Computed values

formula & symmetry & case & functional & remark & ionization energy [eV] \\
\hline
trigonal ordered Ge₀.₇₅Si₀.₂₅ & P3m1, No. 156 & (112̄0)-oriented surface, H-capped slab of thickness 6.0 Å & r2SCAN & - & 5.21 \\
ZrO2 & Pnma & (010) surface, 4.0 Å film & PBEsol & - & 7.39 \\
orthorhombic KAlTi₂O₆ & Amm2, No. 38 & (110)-oriented surface, thickness t = 4.3 Å & LDA & - & 6.57 \\
HfTiO4 & C2/m & (100) surface, 12.1 Å film & PBEsol & - & 7.24 \\
tetragonal strontium lanthanum gallate & I4mm, No. 107 & (100)-oriented surface, thickness t = 9.6 Å & PBE & - & 4.22 \\
orthorhombic SnGeSeTe & Pmc2₁, No. 26 & two-dimensional crystal, number of layers: 2 & HSE06@PBE & doubtful & 4.49 \\
rhombohedral LaOF & R-3m & (11-20) surface, 6.0 Å film & WC & - & 4.36 \\
Ga2TeSe & P3m1 & sheet, 3 layers & r2SCAN & doubtful & 5.43 \\
rhombohedral PbHgS₂ & R3m, No. 160 & (112̄0)-oriented surface, thickness t = 8.2 Å & PBEsol & - & 5.28 \\
rhombohedral Cd₅SSe₂Te₂ & R3m, No. 160 & (112̄0)-oriented surface, thickness t = 4.5 Å & PBE+D3 & - & 5.51 \\
PbO & Pmn21 & sheet, 3 layers & HSE06@PBE & - & 5.47 \\
tetragonal Na₆PbO₅ & I4mm, No. 107 & (100)-oriented surface, thickness t = 11.7 Å & r2SCAN & - & 3.71 \\